With r2SCAN, we obtain for cleavage fracture on (311) planes in magnesium aluminate (MgAl2O4) [Fd-3m] (spinel structure, a cut that shares one atomic plane's atoms between the two sides, with O outermost on both sides) (remark: this cut was chosen for its relaxed work, and a flat one may break fewer bonds) a tensile stress across the cleavage plane when rigidly opened by 1.05 Å of 28.7 GPa, a tensile stress across the cleavage plane when rigidly opened by 1.4 Å of 20.2 GPa, a tensile stress across the cleavage plane when rigidly opened by 1.9 Å of 11.3 GPa, a tensile stress across the cleavage plane when rigidly opened by 2.6 Å of 4.77 GPa and a tensile stress across the cleavage plane when rigidly opened by 3.6 Å of 1.00 GPa.